compound	space group	case	method	hole mobility along the stress direction at 300 K [cm² V⁻¹ s⁻¹]
Al2PBi	#122	uniaxial strain ∥ [001]: -3%	PBEsol on HSE06 bands + spin-orbit coupling	1023
γ-P3N5	Imm2	-2% uniaxial strain along [100]	PBEsol on HSE06 bands + spin-orbit coupling	17.67